Computed values

Calculations on selenium on the phosphorus site in YLaP₂ (R3̄m) (12.5% Se doping) with PBEsol+SOC yield a DOS near EF (about ±0.4 eV) of 0.172 states/eV per atom.
With r2SCAN+D3(BJ)-ATM, we obtain for Ti substituting for Ta in K4Ta3BiO12 (Im-3m) (1 in 6) (remark: doubtful) a net spin magnetisation per cell of 0.188 Bohr magnetons and a maximum atom-resolved spin moment of 0.022 Bohr magnetons.
With PBEsol, we obtain for chlorine on the sulfur site (site 1 of 2) in Zn₅HgS₄Te₂ (R3) (substitution level 1/8) (remark: doubtful: the moment doesn't fit the electron count, so bands are partly filled on this k-mesh) a net spin magnetisation per cell of 0.851 Bohr magnetons and a maximum atom-resolved spin moment of 0.217 Bohr magnetons.
With LDA, we obtain for the (010) surface of TiCoP (Pnma) (7.0 Å film) an E_vac − EF of 4.48 eV.
Calculations on the (1 0 0) SnCu₃Pt₄ surface (I4/mmm) (8.0 Å thin film) with r2SCAN yield an E_surf of 1.76 J m-2.
Calculations on a neutral iridium vacancy in GaIrZr₄ (I422) (periodic cell with 24 atoms) with HSE06 yield a DOS near EF (about ±0.4 eV) of 0.783 states/eV per atom.
With MACE-MPA-0 (machine-learned potential), we obtain for the (001) surface of celestine (SrSO4) (Pnma) (3.4 Å film) an E_surf of 0.43 J m-2.
With HSE06, we obtain for AuSc₂Mg (P4/mmm) a DOS near EF (about ±0.4 eV) of 0.332 states/eV per atom, a modulus of rigidity (Hill average) of 57.39 GPa, an E_VRH of 139.3 GPa, a C11 of 165.6 GPa, a C12 of 10.88 GPa and a C13 of 60.82 GPa.
Calculations on In₂SbSe (C2/m) with BLYP yield a DOS near EF (about ±0.4 eV) of 0.328 states/eV per atom.
With r2SCAN+rVV10, we obtain for a neutral hydrogen interstitial in PH₄Br (P4/nmm) (periodic cell with 48 atoms) a net spin magnetisation per cell of 1 Bohr magnetons.
Calculations on the (0 1 0) TaCoBaO₅ surface (C2/c) (9.5 Å thin film) with r2SCAN yield an E_surf of 1.44 J m-2.
Calculations on Ba2LaFeO6 (Fm-3m) with vdW-DF-cx (remark: not the ground state) yield a maximum atom-resolved spin moment of 2.355 Bohr magnetons.